DFT results

## short-circuited W(110)/wurtzite Al$_{0.67}$Sc$_{0.33}$N(0001)/W(110) capacitor, 8 cation planes thick, ordered alloy with zigzag chains of the rarer cation, bcc W strained to fit the film, abrupt single-domain model, with 1/3 N removed for each outermost cation at its top interface, polarized away from the top interface, at the interface that the polarization points away from
r²SCAN+rVV10 results
remark: not checked against measurements
density of atomic contacts across the interface between film-side N and electrode-side W: 13.3 per nm²
shortest contact distance between film N and electrode W atoms: 2.07 Å
mean contact distance between the film's nitrogen and the electrode's tungsten atoms: 2.31 Å
density of atomic contacts across the interface between film-side Sc and electrode-side W: 16.9 per nm²
shortest contact distance between film Sc and electrode W atoms: 2.63 Å
mean contact distance between the film's scandium and the electrode's tungsten atoms: 3.27 Å